First-principles data

We ran scalar-relativistic LDA on a free pair of neutral boron and gallium atoms (lowest electronic state found, head-on collision, by centre-of-mass energy) (remark: not checked against measurements) and found that its minimum approach distance at an energy of 1 eV is 1.457 Å, its minimum approach distance at an energy of 3 eV is 1.375 Å, its minimum approach distance at an energy of 10 eV is 1.204 Å, its minimum approach distance at an energy of 30 eV is 0.974 Å, its minimum approach distance at an energy of 100 eV is 0.714 Å and its minimum approach distance at an energy of 300 eV is 0.520 Å. We ran scalar-relativistic LDA on a free pair of neutral antimony and bismuth atoms (lowest electronic state found, head-on collision, by centre-of-mass energy) (remark: not checked against measurements; lacks spin-orbit coupling, which matters here) and found that its minimum approach distance at an energy of 1 eV is 2.004 Å, its minimum approach distance at an energy of 3 eV is 1.937 Å, its minimum approach distance at an energy of 10 eV is 1.787 Å, its minimum approach distance at an energy of 30 eV is 1.574 Å and its minimum approach distance at an energy of 100 eV is 1.296 Å. We ran scalar-relativistic LDA on a free pair of neutral sodium and iridium atoms (lowest electronic state found, head-on collision, by centre-of-mass energy) (remark: not checked against measurements) and found that its minimum approach distance at an energy of 300 eV is 0.755 Å, its minimum approach distance at an energy of 1000 eV is 0.534 Å and its minimum approach distance at an energy of 3000 eV is 0.368 Å. We ran scalar-relativistic Hartree-Fock on an isolated pair of neutral S and Au atoms (lowest electronic state found, head-on collision, by centre-of-mass energy) (remark: not checked against measurements) and found that its minimum approach distance at an energy of 1000 eV is 0.599 Å and its minimum approach distance at an energy of 3000 eV is 0.4207 Å. We ran scalar-relativistic Hartree-Fock on a free pair of neutral antimony and xenon atoms (lowest electronic state found, head-on collision, by centre-of-mass energy) (remark: not checked against measurements) and found that its minimum approach distance at an energy of 1000 eV is 0.751 Å and its minimum approach distance at an energy of 3000 eV is 0.537 Å. When an isolated pair of neutral Ne and Tc atoms (lowest electronic state found, head-on collision, by centre-of-mass energy) is calculated with scalar-relativistic r²SCAN (remark: not checked against measurements), the minimum approach distance at an energy of 300 eV is 0.680 Å, the minimum approach distance at an energy of 1000 eV is 0.4763 Å and the minimum approach distance at an energy of 3000 eV is 0.3113 Å. We ran scalar-relativistic Hartree-Fock on a free pair of neutral cobalt and rhenium atoms (lowest electronic state found, head-on collision, by centre-of-mass energy) (remark: not checked against measurements) and found that its minimum approach distance at an energy of 300 eV is 0.852 Å, its minimum approach distance at an energy of 1000 eV is 0.645 Å and its minimum approach distance at an energy of 3000 eV is 0.4692 Å. When a free pair of neutral strontium and platinum atoms (lowest electronic state found, head-on collision, by centre-of-mass energy) is calculated with scalar-relativistic r²SCAN (remark: not checked against measurements), the minimum approach distance at an energy of 300 eV is 0.952 Å, the minimum approach distance at an energy of 1000 eV is 0.712 Å and the minimum approach distance at an energy of 3000 eV is 0.521 Å. When a free pair of neutral iodine and osmium atoms (lowest electronic state found, head-on collision, by centre-of-mass energy) is calculated with scalar-relativistic Hartree-Fock (remark: not checked against measurements; lacks spin-orbit coupling, which matters here), the minimum approach distance at an energy of 1 eV is 2.143 Å, the minimum approach distance at an energy of 3 eV is 2.023 Å, the minimum approach distance at an energy of 10 eV is 1.812 Å, the minimum approach distance at an energy of 30 eV is 1.572 Å and the minimum approach distance at an energy of 100 eV is 1.284 Å. We ran scalar-relativistic MP2 on a free pair of neutral aluminum and zinc atoms (lowest electronic state found, head-on collision, by centre-of-mass energy) (remark: not checked against measurements) and found that its minimum approach distance at an energy of 1 eV is 1.990 Å, its minimum approach distance at an energy of 3 eV is 1.774 Å, its minimum approach distance at an energy of 10 eV is 1.466 Å, its minimum approach distance at an energy of 30 eV is 1.165 Å, its minimum approach distance at an energy of 100 eV is 0.890 Å and its minimum approach distance at an energy of 300 eV is 0.680 Å. When a free pair of neutral iridium and lead atoms (lowest electronic state found, head-on collision, by centre-of-mass energy) is calculated with scalar-relativistic PBE0 (remark: not checked against measurements), the minimum approach distance at an energy of 300 eV is 1.049 Å, the minimum approach distance at an energy of 1000 eV is 0.797 Å and the minimum approach distance at an energy of 3000 eV is 0.599 Å. When a free pair of neutral indium and thallium atoms (lowest electronic state found, head-on collision, by centre-of-mass energy) is calculated with scalar-relativistic PBE0 (remark: not checked against measurements; lacks spin-orbit coupling, which matters here), the minimum approach distance at an energy of 1 eV is 2.192 Å, the minimum approach distance at an energy of 3 eV is 2.046 Å, the minimum approach distance at an energy of 10 eV is 1.813 Å, the minimum approach distance at an energy of 30 eV is 1.565 Å and the minimum approach distance at an energy of 100 eV is 1.286 Å.